Calculated properties

| Crystal | Space group | Method | Volume [Å³/atom] |
|---|---|---|---|
| V2MoSe8 | Cmm2 | PBEsol | 29 |